Calculated properties

freestanding (111)-oriented cubic Fm-3m ZrO2 thin film with a thickness of 3 cation layers, adsorbate-free, no symmetry breaking allowed by one-shot HSE06 on r2SCAN+rVV10 orbitals and geometries (remark: this method missed its lab check; keeps its phase only while its symmetry is held; the k-mesh can miss a band edge) → IE from the bulk valence band edge (two-face mean) 7.84 eV
free-standing (011) slab of monoclinic (P21/c) HfO2 with 8 cation layers, surface cell: 1 × 2, adsorbates: none by one-shot HSE06 on r2SCAN+rVV10 orbitals and geometries (remark: not checked against measurements; the k-mesh can miss a band edge) → mean IE of the two faces 7.11 eV, E_ea averaged over the two sides 1.60 eV, computed energy gap (counting any surface states) 5.50 eV
slab model of the orthorhombic Pca21 Hf0.5Zr0.5O2 (111) surface (free-standing, 2 cation layers), polar axis: c, ordering: alternate Hf/Zr planes, supercell: 1×2, O²⁻ transferred from negative to positive face: 1 per 91 Å² by HSE06 on r2SCAN+rVV10 geometries (remark: this method missed its lab check; it may have no barrier to the lower form; only metastable; the k-mesh can miss a band edge) → ionization energy (IE) from the bulk VBM at the face with positive polarization charge 8.10 eV, ionization energy from the bulk VBM at the negative polar surface 7.65 eV
a free-standing (0001) film of 4 cation layers cut from wurtzite (P63mc) AlN, 2×2 cell, with 3 × (F⁻ added on the positive face and H⁺ added on the negative face) per 33 Å² cell by one-shot HSE06 on r2SCAN+rVV10 orbitals and geometries (remark: this method missed its lab check; sensitive to the arrangement of H; the k-mesh can miss a band edge) → ionization energy (IE) from the bulk VBM at the face with positive polarization charge 9.94 eV, ionization energy from the bulk VBM at the negative polar surface 5.07 eV